Calculated properties

Compound, Case, Method, Remark, Result
α-cristobalite SiO2(101) at a single-silanol coverage of 4.9 groups/nm², "etch step (*O)3Ti(OH) + HCl(g) → (*O)3TiCl + H2O(g) (HCl replacing OH; Ti in place of the reacting Si atom), in-plane cell area of 1.63 nm²", r2SCAN+rVV10, the saddle covers only a later part of the step, change in outward dipole moment per cell from the initial surface to the transition state -0.08 e Å
"dissociative attachment of a free electron to AsFBr (gas phase, products AsBr⁻ and F)", -, ωB97M-V//ωB97X-D3(BJ), not checked against measurements, thermodynamic energy threshold E_thr at 0 K 2.93 eV
"Si0.5Ge0.5(100)-(2×1), with one H on each dimer atom", "Cl atom (bonded to Zr; one of 4 alike) of intact adsorbed ZrCl4, coverage 0.82 per nm²", r2SCAN ΔSCF on r2SCAN+rVV10 geometries, not checked against measurements; one random arrangement of the alloy, "Cl 2p3/2 core-level shift (CLS) from the line of Cl bound to Zr in gas-phase ZrCl4 -1.80 eV; Cl 2p3/2 CLS in the initial-state approximation, relative to Cl bonded to Zr in isolated ZrCl4 molecules -0.46 eV; electronic relaxation part of the chlorine 2p3/2 XPS shift, referenced to Cl attached to Zr in ZrCl4 vapour -1.34 eV"
beta-silicon nitride, "Ta on the Si site, charge 0, spin 1/2, about Cs symmetry, nucleus: Si with 4 N at 1.73 to 1.74 Å, 4.59 Å from the atom with the most spin", HSE06, -, integrated spin magnetization in the atom's Voronoi volume 0.006 electrons; integrated s spin density inside the atomic PAW sphere 0.002 electrons; atomic p spin population ρp (PAW sphere) 0.003 electrons; atomic d spin population ρd (PAW sphere) 0.001 electrons